Task: estimate the PBEsol result for Ti6Nb2MoNi3 (Cmmm) (remark: doubtful: it relaxed to a cell whose proportions differ from the given one's by over 8%).
Answer: longitudinal wave velocity of the polycrystalline aggregate 5.724 km s⁻¹, polycrystalline shear wave velocity 2.709 km s⁻¹ and θD from elastic constants 370.7 K

Q: What does SevenNet-0 (machine-learned potential) give for lanthanum gold zinc silicide (La2AuZnSi2) (P-6m2)?
A: The Voigt–Reuss–Hill shear modulus is 21.56 GPa, the Young's modulus (Voigt–Reuss–Hill average) is 59.05 GPa, the stiffness matrix element C11 is 117.0 GPa, the stiffness matrix element C12 is 74.17 GPa, the stiffness matrix element C13 is 56.76 GPa and the stiffness matrix element C33 is 85.62 GPa.

Q: What does LDA give for MgMn3SeTe3 (C2)?
A: The atomic volume is 26.7 Å3/atom.

Task: estimate the OFR2 result for tantalum niobium nitride (Ta2NbN3) (Amm2).
Answer: calculated bandgap 0.00 eV